1. ZrTaZn [Imma]: PBEsol lowest ω<sub>opt</sub>(Γ) (< 0 if imaginary) 22.91 cm^-1
2. L21 HfCu<sub>2</sub>Al: r2SCAN lowest ω<sub>opt</sub>(Γ) (< 0 if imaginary) 141.5 cm^-1, λ<sub>ep</sub> 0.329, electron mean free path at 300 K 9.280 nm
3. Cd<sub>3</sub>ZnS<sub>3</sub>Se [#160]: LDA lowest ω<sub>opt</sub>(Γ) (< 0 if imaginary) 49.25 cm^-1
4. gallium aluminum nitride (Ga<sub>3</sub>AlN<sub>4</sub>) [#160]: GFN1-xTB (tight binding) lowest ω<sub>opt</sub>(Γ) (< 0 if imaginary) 74.43 cm^-1
5. intermetallic ZrAuGa [#194]: PET-OMat-S (machine-learned potential) lowest ω<sub>opt</sub>(Γ) (< 0 if imaginary) -49.80 cm^-1
6. intermetallic Ti<sub>3</sub>MoWAl [#139]: PBEsol lowest ω<sub>opt</sub>(Γ) (< 0 if imaginary) 96.65 cm^-1
7. yttrium ruthenium phosphide (YRu<sub>2</sub>P<sub>2</sub>) [#139]: r2SCAN lowest ω<sub>opt</sub>(Γ) (< 0 if imaginary) 96.78 cm^-1
8. intermetallic NbMoPd [#129], +2% (001) biaxial strain: r2SCAN lowest ω<sub>opt</sub>(Γ) (< 0 if imaginary) 96.80 cm^-1
9. Y<sub>3</sub>AlGeO<sub>8</sub> [#8]: MACE-MPA-0+D3(BJ) (machine-learned potential) lowest ω<sub>opt</sub>(Γ) (< 0 if imaginary) -125.8 cm^-1
10. indium gallium phosphide (InGa<sub>4</sub>P<sub>5</sub>) [#82]: PET-OMAD-S (machine-learned potential) lowest ω<sub>opt</sub>(Γ) (< 0 if imaginary) 88.13 cm^-1, isotropic average of the lattice thermal conductivity tensor at 300 K 38.56 W/mK, 300 K lattice thermal conductivity (LTC) transverse to the c axis 39.30 W/mK, κ<sub>ph</sub> ∥ c at 300 K 37.09 W/mK, Tr(κ<sub>L</sub>)/3 at 300 K with zero isotopic mass variance 39.93 W/mK
11. magnesium hafnium nitride (MgHf<sub>3</sub>N<sub>4</sub>) [#221], applied [001]–[110] shear of +1.2%: HSE06 lowest ω<sub>opt</sub>(Γ) (< 0 if imaginary) 143.2 cm^-1
12. tungsten silicide (W<sub>3</sub>Si<sub>4</sub>) [#139]: SevenNet-0 (machine-learned potential) lowest ω<sub>opt</sub>(Γ) (< 0 if imaginary) 59.44 cm^-1
13. Sn<sub>5</sub>S<sub>2</sub>Te<sub>3</sub> [#8], -1% (001) biaxial strain: PBEsol lowest ω<sub>opt</sub>(Γ) (< 0 if imaginary) 32.25 cm^-1
14. intermetallic MnFe<sub>2</sub>Al [#225]: HSE06 (remark: not the ground state; doubtful) lowest ω<sub>opt</sub>(Γ) (< 0 if imaginary) -344.4 cm^-1
15. rhombohedral potassium niobate, +1% (10-10) biaxial strain: r2SCAN lowest ω<sub>opt</sub>(Γ) (< 0 if imaginary) 126.0 cm^-1, isotropic average of the lattice thermal conductivity tensor at 300 K 8.457 W/mK, 300 K lattice thermal conductivity (LTC) transverse to the c axis 8.578 W/mK, κ<sub>ph</sub> ∥ c at 300 K 8.213 W/mK, Tr(κ<sub>L</sub>)/3 at 300 K with zero isotopic mass variance 8.501 W/mK [experiment: unstrained KNbO3 (orthorhombic, Amm2): thermal conductivity 4 W/(m K)]
16. intermetallic CoNiZn<sub>2</sub> [#123]: r2SCAN lowest ω<sub>opt</sub>(Γ) (< 0 if imaginary) 155.3 cm^-1